Simulation summary

clean W(110), bis(acetylacetonato)dioxomolybdenum adsorbed on a full inhibitor layer of acetylacetone (enol) (bound by Hacac → C5H7O2* + ½ H2; 2.7 per nm²), less one molecule per cell,, supercell area of 1.48 nm²
functional: rev-vdW-DF2//r2SCAN+rVV10
remark: not checked against measurements
non-dissociative adsorption energy (negative if bound): -4.11 eV

amorphous Al2O3 with 7.2 OH per nm², reaction C10H23OSi* + H2 → C10H24OSi + H* at a full inhibitor layer of (dimethylamino)dimethyl(octyl)silane (bound by SiMe2(nOct)(NMe2) + H* → SiC10H23* + C2H7N; 2.7 per nm²), 1.11 nm² cell
functional: ωB97M-V//r2SCAN+rVV10
remark: r2SCAN+rVV10 missed its lab check on layers' densities and losses; one patch of a glass that a learned potential made; the slab has a lower form
energy of the adsorbed products relative to the separated reactants: 1.51 eV
net reaction energy with reactants and products at infinite separation: 2.80 eV
E_des of the gaseous product: 1.29 eV

amorphous HfO2 with 6.7×10¹⁴ OH/cm², reaction [C6H6N]* + HfCp(OMe)3 → OMe* + [C6H6N]Hf(C5H5)(OMe)2 (HfCp(OMe)3 = (cyclopentadienyl)trimethoxohafnium) at a full inhibitor layer of aniline (bound by aniline + OH* → C6H6N* + H2O; 4.2 per nm²), less one molecule per cell,, 1.19 nm² supercell, gas pressure 10 Pa
functional: transition-state theory on r2SCAN+rVV10
remark: not checked against measurements; from a constrained structure, not a true saddle; in the adsorbed product the ligand only bridges to the surface; one patch of a glass that a learned potential made; the products lie above the transition state; with estimated vibrations
log10(r_net / s⁻¹) per site at 150 °C, competing reactions neglected: -9.7
log10(r_net / s⁻¹) per site at 250 °C, competing reactions neglected: -9.7
log10(r_net / s⁻¹) per site at 350 °C, competing reactions neglected: -9.7

clean TiN(100), MoO2Cl2 adsorbed on a full inhibitor layer of octylphosphonic acid (bound by OctPO3H2 → PC8H18O3* + ½ H2; 5.0 per nm²), supercell area of 1.78 nm²
functional: transition-state theory on r2SCAN+rVV10
remark: not checked against measurements; with estimated vibrations
log10 of the rate constant for non-dissociative desorption in s⁻¹ at 250 °C: 12.2

clean Cu(111), reaction Al(iBu)3 → AlC8H18* + C4H8* + H* (in which further bonds part too; Al(iBu)3 = triisobutylaluminium), supercell area of 1.48 nm²
functional: RPBE//r2SCAN+rVV10
remark: not checked against measurements; other bonds change too
energy change from isolated reactants to adsorbed products, surface annealed: 0.82 eV

methylated amorphous SiO2 (a model of SiOCH), with 2.8 Si-CH3 and 1.4 OH per nm², reaction O-H* + Ir(MeCp)(chd) → O-Ir(chd)* + MeCpH (Ir(MeCp)(chd) = (1,3-cyclohexadiene)(methylcyclopentadienyl)iridium) at a full inhibitor layer of (dimethylamino)trimethylsilane (bound by SiMe3(NMe2) + H* → SiC3H9* + C2H7N; 0.7 per nm²), 1.45 nm² cell
functional: r2SCAN+rVV10
remark: one patch of a glass that a learned potential made; the slab may have a lower form
q_Bader of the reacting O atom at the transition state: -1.42 e
q_Bader of the reacting H atom at the transition state: 0.45 e
q_Bader of the reacting Ir atom at the transition state: 0.66 e
q_Bader of the reacting C atom at the transition state: -0.20 e

amorphous MoO3 surface bearing 4.1 OH groups per square nanometer, a model of the native oxide on Mo metal, reaction O-H* + MoO2Cl2 → O-MoO2Cl* + HCl at a full inhibitor layer of ethanol (bound by EtOH + OH* → C2H5O* + H2O; 3.4 per nm²), 1.46 nm² supercell, gas pressure 10 Pa
functional: transition-state theory on optB88-vdW//r2SCAN+rVV10
remark: not checked against measurements; from a constrained structure, not a true saddle; one patch of a glass that a learned potential made; with estimated vibrations
common logarithm of the forward reaction rate coefficient (per second, from the adsorbed state) at 400 °C: 6.6

clean Ru(0001), triethylaluminium adsorbed on a full inhibitor layer of butanethiol (bound by BuSH → C4H9S* + ½ H2; 5.7 per nm²), less one molecule per cell,, supercell area of 1.57 nm²
functional: transition-state theory on optB88-vdW//r2SCAN+rVV10
remark: not checked against measurements; with estimated vibrations
log10 of the rate constant for non-dissociative desorption in s⁻¹ at 150 °C: 10.8
log10 of the rate constant for non-dissociative desorption in s⁻¹ at 250 °C: 12.1
log10 of the rate constant for non-dissociative desorption in s⁻¹ at 350 °C: 13.0

clean Mo(110), reaction [C6H12BO2]* + MoCl5 → Cl* + [C6H12BO2]MoCl4* at a full inhibitor layer of pinacolborane (bound by HBpin → BC6H12O2* + ½ H2; 2.6 per nm²), supercell area of 1.54 nm²
functional: rev-vdW-DF2//r2SCAN+rVV10
remark: not checked against measurements; its electronic state is in doubt
energy of the adsorbed products relative to the separated reactants: -2.60 eV

Ge(100)-(2×1), with one H on each dimer atom, reaction Ge-H* + PH2(tBu) → Ge-tBu* + PH3 (PH2(tBu) = (tert-butyl)phosphine), 1.28 nm² cell, gas at 10 Pa
functional: transition-state theory on rev-vdW-DF2//r2SCAN+rVV10
remark: this method missed its lab check on sticking probabilities; from a constrained structure, not a true saddle; with estimated vibrations
common logarithm of the forward reaction rate coefficient (per second, from the adsorbed state) at 250 °C: -5.8

bare cubic TaN(100), distorted, reaction EtOH → OEt* + H* (by O-H scission, on the surface's metal atoms; EtOH = ethanol), 1.54 nm² cell, gas at 10 Pa
functional: transition-state theory on optB88-vdW//r2SCAN+rVV10
remark: r2SCAN+rVV10 missed its lab check on sticking probabilities; a structure isn't fully relaxed; its electronic state is in doubt; the ideal slab's distortion is peculiar to this cell
Arrhenius activation energy at 250 °C, relative to the adsorbed state: 0.56 eV
common logarithm of the forward reaction rate coefficient (per second, from the adsorbed state) at 250 °C: 7.5
common logarithm of the rate coefficient for the reverse process (per second) at 250 °C: -5.2
log10 of the reactive sticking probability at 250 °C: 0.0

amorphous WO3 with 4.1 OH/nm² (model of the native oxide on W), reaction Ru(tmm)(CO)3 → Ru(tmm)(CO)2* + CO (Ru(tmm)(CO)3 = tricarbonyl(trimethylenemethane)ruthenium) at a full inhibitor layer of 3-hexyne (bound by hexyne + H* → C6H11*; 2.7 per nm²), 1.46 nm² supercell, gas pressure 10 Pa
functional: transition-state theory on optB88-vdW//r2SCAN+rVV10
remark: not checked against measurements; one patch of a glass that a learned potential made; with estimated vibrations
E_a,des of the gaseous product at 250 °C (Arrhenius): 0.14 eV
log10 of the desorption rate constant of the gaseous product in s⁻¹ at 250 °C: 12.7